Simulation summary

* Co2CuIn2 in I4/mmm, +2.4% uniaxial strain along [100]: r2SCAN magnetic moment per atom 0.69 μB per atom
* CrRh2Te4 in C2/m, #12, biaxial ε∥ = -2%, (100) plane: r2SCAN magnetic moment per atom 0.53 μB per atom
* CoInNi4 in Pm: PBEsol magnetic moment per atom 0.52 μB per atom
* FeCo2Pt5 in Cmmm, #65: r2SCAN magnetic moment per atom 1.17 μB per atom